r2SCAN+rVV10 run on C26H8F2N4S4 (P-1) finished: electron density of states mass = 3.3 m_e, effective density of conduction states at 300 K = 1.5e+20 per cm³, distance to the next conduction band = 2.11 eV, hole mass = 7.3 m_e, hole density of states mass = 9.8 m_e, effective density of valence states at 300 K = 7.7e+20 per cm³